Compound  Space group  Case  Functional  Result  measured
thiospinel CuRh2S4  -  -  r2SCAN+D4  heat of formation -0.59 eV per atom  -
Na2ZnGe2S6  Cc  on the r2SCAN structure  an optimally tuned hybrid with spin-orbit coupling  computed band gap 4.37 eV  band gap 3.25 eV